We ran DFT (r2SCAN) on bulk CdTe (F-43m) in which 1.56% of the tellurium sites are occupied by bromine (impurity density 2.3×10²⁰ cm⁻³) (neutral impurity under periodic boundary conditions, site-symmetry group -43m, cell constrained to the undoped r2SCAN+rVV10 lattice) (remark: not checked against measurements) and found that its mean NN distance d_NN of Br is 2.942 angstrom, its Br off-center displacement is 0.00 angstrom and its ⟨d_NN⟩ of the replaced atom in the pure host is 2.822 angstrom.